Computed values

* ScBi2AlO6 (R3): GGA-PBE theoretical band-gap energy 3.10 eV
* TaCrP8 (C2): RPBE density of states within about 0.2 eV of the Fermi energy 0.255 states/eV per atom